Formula; Symmetry; Case; Method; Remark; Maximum zone-center phonon frequency (no LO-TO splitting) [cm⁻¹]
Sr2GaTaO6; I4/m; -2% uniaxial strain along [001]; DFT-PBEsol; without LO-TO splitting; 856
hexagonal Au2Th; P6/mmm; at 1.5 gigapascals; SevenNet-0 (machine-learned potential); without LO-TO splitting; 124